## BaGaAlO4 (C2), (100) surface
r2SCAN results
surface energy per unit area: 1.23 J m⁻²

## MgCd2Se3 (Cmc21), temperature: 300
r2SCAN+rVV10 results
largest eigenvalue of κ$_{lat}$ (r2SCAN, phonon BTE, T = 300 K): 4.08 W/(m·K)
isotope-pure κ$_{ph}$ at T = 300 K, averaged over directions (BTE, r2SCAN): 3.79 W/(m·K)
four-phonon contribution to the total scattering rate of heat-carrying phonons at 300 K (BTE, r2SCAN): 22.2 %
r2SCAN BTE mean free path Λ$_{50}$ at 50% thermal conductivity accumulation at 300 K: 114.2 nm
r2SCAN-BTE κ$_{l}$ ∥ a at 300 K: 3.53 W/(m·K)
lattice thermal conductivity along the b axis at 300 K (BTE, r2SCAN): 3.58 W/(m·K)

## Au(NO2)(NO3)4 (P21/c), (010) surface
r2SCAN results
surface energy per unit area: 0.12 J m⁻²

## SrAgGe2 (Pnma), (001) surface
r2SCAN results
surface energy per unit area: 0.48 J m⁻²